Simulation summary

formula & space group & case & method & remark & result \\
\hline
tetragonal Hf5NbB4 & P4/m & - & DFT-HSE06 & - & computed electronic band gap 0.0 eV \\
tetragonal Pd2AuSn & P4/mmm & neutral Pd-site vacancy (VPd), relative to the pure elements, supercell of 32 atoms & DFT-HSE06 & doubtful: it includes the strain energy of another functional's geometry & E_form 1.2 eV \\
tetragonal V2Pd & P4/nmm & neutral interstitial N (N_i), periodic cell with 24 atoms & vdW-DF-cx & - & DOS near EF (about ±0.4 eV) 0.855 states/eV per atom \\
tetragonal ScZrTaO6 & P42nm & - & DFT (LDA) & - & harmonic mean of the directional hole effective masses 2.038 m_0 \\